copper (Cu) (Fm-3m), close-packed ledge of type A, with a fourfold microfacet, on (111)-oriented surfaces, unreconstructed, one layer high, from the vicinal (335) surface with terraces 8.0 Å wide; r2SCAN+rVV10 on rescaled PBEsol geometries (remark: such dipoles came out smaller than the few measured ones); step dipole moment per period (positive if it lowers the work function): 0.136 D
gas-phase reaction [Zn(NMe2)2]2 → 2 Zn(NMe2)2; CCSD(T)//PBE0-D3(BJ) (remark: not checked against measurements); dissociation enthalpy at 298 K: 171.1 kJ/mol
reactant complex of the gas-phase oxidative addition MoCp2 + Si2H6 → Mo(SiH3)2Cp2, triplet; ωB97X-D3(BJ); entropy at 298 K and 1 bar relative to the separated reactants: -139.2 J/(mol K); total Hirshfeld charge on the first reactant's atoms: 0.03 e; net spin population on the first reactant's atoms: 1.97
reaction Mo(acac)* + H* → Mo* + Hacac* on Mo(110), Hacac: acetylacetone (enol), acac: acetylacetonate; optB88-vdW//rev-vdW-DF2 (remark: this method puts whole depositions too far uphill); reaction energy (each species adsorbed separately): 1.15 eV
reaction GeH2Cl(g) + e⁻ → GeHCl(g) + H⁻(g); PBE0-D3(BJ)//ωB97X-D3(BJ) (remark: not checked against measurements); thermochemical threshold energy at 0 K: 1.33 eV
amorphous SiO2 with 4.1 OH per nm², trimethylaluminium adsorbed on a full inhibitor layer of (dimethylamino)trimethylsilane (bound by SiMe3(NMe2) + H* → SiC3H9* + C2H7N; 2.8 per nm²), less one molecule per cell,, 1.45 nm² cell; rev-vdW-DF2//r2SCAN+rVV10 (remark: not checked against measurements; one patch of a glass that a learned potential made; the slab has a lower form); molecular adsorption energy (negative if bound): -0.78 eV
an extra Ge atom in amorphous Ti42C17N41, relaxed from the largest voids, mean over sites; PBEsol on r2SCAN geometries (remark: the same calculation in r2SCAN missed its lab check; a learned potential made the glass; single hops understate the barrier to diffusion); barrier of the easiest single hop: 0.92 eV; solution energy at the easiest hop's saddle (against bulk Ge): 1.77 eV
tetragonal P42/nmc phase of HfO2 with Gd (12.5% of cation sites) and Ge (6.25% of cation sites), charge-balanced by vacancies on 3.12% of the O sublattice, stress-free, one quasi-random Hf26Gd4Ge2O62 cell; r2SCAN+rVV10 (remark: not checked against measurements; the tetragonal cell is distorted, and is tetragonal only on average); Hill bulk modulus: 209 GPa; Hill shear modulus: 64 GPa
amorphous Al2O3 with 7.2 OH per nm², reaction C3H9OSi* + H* → C3H10OSi at a full inhibitor layer of chlorotrimethylsilane (bound by SiMe3Cl + H* → SiC3H9* + HCl; 2.7 per nm²), 1.11 nm² cell; transition-state theory on rev-vdW-DF2//r2SCAN+rVV10 (remark: r2SCAN+rVV10 missed its lab check on layers' densities and losses; one patch of a glass that a learned potential made; the slab has a lower form); Arrhenius activation energy of the forward reaction (250 °C): 0.25 eV; log10 of the rate constant of the forward reaction in s⁻¹ (250 °C): 10.4; log10 of the reverse rate constant in s⁻¹ (250 °C): 12.4; Arrhenius activation energy of desorption of the gaseous product (250 °C): 0.78 eV; log10 of the rate constant of desorption of the gaseous product in s⁻¹ (250 °C): 11.1
amorphous In-Ga-Zn oxide (In:Ga:Zn = 1:4:1), O atom (neighbours Ga at 1.81 Å (which has 4 O), Ga at 1.90 Å (3 O), Ga at 2.04 Å (5 O); 2.89 Å from the defect) at an O vacancy (charge 0; the missing O was bonded to 1 In and 2 Ga; nearest metals Ga at 1.3 Å, Ga at 1.6 Å, In at 2.2 Å, In at 3.4 Å and Ga at 3.4 Å); HSE06 on r2SCAN geometries (remark: such values missed their lab check; a learned potential made the glass); quadrupole coupling C_Q of ¹⁷O: 5.68 MHz; field-gradient asymmetry η: 0.36
gallium nitride (GaN), N antisite on the Ga site, net spin 1 μB at charge +3 and 0 μB at charge +2; DD-r2SCAN + one-dimensional multiphonon theory with HSE06 coupling (remark: the repulsion is overstated; such values missed their lab check badly, and real capture can be far faster); direct multiphonon capture cross-section at 300 K (hole capture at charge +2): 1e-18 cm²
P-site-doped InP (F-43m) with 7.3×10²⁰ C atoms per cm³ (3.7% of that sublattice), periodic array of neutral dopants, at the undoped r2SCAN+rVV10 lattice, no spin-orbit coupling; TASK on r2SCAN geometries (remark: not checked against measurements); band velocity relative to the undoped band's (corrected for the array's band folding, at the Fermi surface): 0.97; spectral weight kept by the unfolded band (at the Fermi surface): 98 %; share of the band on C (at the Fermi surface): 3.5 %; share of the band on the replaced atom before doping (at the Fermi surface): 2.8 %